| crystal | system | theory | remark | isotropic ¹⁹⁷Au hyperfine coupling a [MHz] | axial ¹⁹⁷Au hyperfine coupling b (A∥ = a + 2b) [MHz] |
|---|---|---|---|---|---|
| Si (elemental silicon) | lithium at an interstitial site next to a substitutional gold impurity, charge +1, spin 3/2, about C3v symmetry, nucleus: Au with 4 Si at 2.42 to 2.47 Å and 1 Li at 2.47 Å, part of the defect and with the most spin | DD-PBE0 on HSE06 geometries | transition-metal guests' couplings missed their lab check; the ground state is unsure; the orbital term is left out, and may be large | -19.3 | 0.25 |
| rutile germanium(IV) oxide | substitutional gold impurity at the germanium site, charge -1, spin 1, about D2h symmetry, nucleus: Au with 6 O at 2.07 to 2.08 Å, part of the defect and with the most spin | DD-PBE0 on HSE06 geometries | transition-metal guests' couplings missed their lab check; the orbital term is left out, and may be large | -142 | -2.34 |